HfNb₃N₄ (P-6m2)
functional: MACE-MPA-0 (machine-learned potential)
compression modulus: 339 GPa

ZnAl₂SnO₆ (P-3m1)
functional: PBE+D3(BJ)
compression modulus: 90 GPa

Sc₂InN₃ (P-3m1)
functional: DFT (PBE)
compression modulus: 187 GPa

marcasite-type iron diselenide (Pnnm)
functional: DFT (PBEsol)
compression modulus: 139 GPa
observed: bulk modulus 121.6 GPa (marcasite type (ferroselite), single crystal, 298 K, second-order Birch-Murnaghan fit to 46 GPa, X-ray diffraction under pressure)